Computed values

With r2SCAN on HSE06 geometries, we obtain for Rh_Si in beta-silicon nitride (charge 0, spin 1/2, about Cs symmetry, nucleus: Rh with 4 N at 1.84 to 2.00 Å, part of the defect and with the most spin) (remark: transition-metal guests' couplings missed their lab check; the orbital term is left out, and may be large) a ¹⁰³Rh isotropic hyperfine coupling constant A_iso of 33.7 MHz and an anisotropic ¹⁰³Rh hyperfine constant b (A∥ = a + 2b) of 14.4 MHz.

With HSE06, we obtain for Rh_Al in α-alumina (charge -2, spin 1, about C3 symmetry, nucleus: Rh with 6 O at 2.13 to 2.27 Å, part of the defect and with the most spin) (remark: transition-metal guests' couplings missed their lab check; the orbital term is left out, and may be large) a ¹⁰³Rh isotropic hyperfine coupling constant A_iso of 68.0 MHz and an anisotropic ¹⁰³Rh hyperfine constant b (A∥ = a + 2b) of 1.47 MHz.

With PBEsol on HSE06 geometries, we obtain for Rh_Zr in monoclinic zirconia in P2₁/c, #14 (charge -2, spin 1/2, about C1 symmetry, nucleus: Rh with 5 O at 2.02 to 2.19 Å, part of the defect and with the most spin) (remark: transition-metal guests' couplings missed their lab check; this charge is never the stable one; the orbital term is left out, and may be large) a ¹⁰³Rh isotropic hyperfine coupling constant A_iso of 21.2 MHz and an anisotropic ¹⁰³Rh hyperfine constant b (A∥ = a + 2b) of -21.3 MHz.

With DD-PBE0 on HSE06 geometries, we obtain for Rh_Ge in rutile germanium dioxide in P4₂/mnm, #136 (charge +1, spin 1, about D2h symmetry, nucleus: Rh with 6 O at 1.91 to 1.92 Å, part of the defect and with the most spin) (remark: transition-metal guests' couplings missed their lab check; the orbital term is left out, and may be large) a ¹⁰³Rh isotropic hyperfine coupling constant A_iso of 38.6 MHz and an anisotropic ¹⁰³Rh hyperfine constant b (A∥ = a + 2b) of -10.5 MHz.

Calculations on Rh_Ga in monoclinic IGZO in P2/m, #10 (Ga and Zn ordered in rows, charge 0, spin 1, about Cs symmetry, nucleus: Rh with 5 O at 2.01 to 2.05 Å, part of the defect and with the most spin) with DD-PBE0 on HSE06 geometries (remark: transition-metal guests' couplings missed their lab check; the orbital term is left out, and may be large) yield a ¹⁰³Rh isotropic hyperfine coupling constant A_iso of 57.3 MHz and an anisotropic ¹⁰³Rh hyperfine constant b (A∥ = a + 2b) of 24.2 MHz.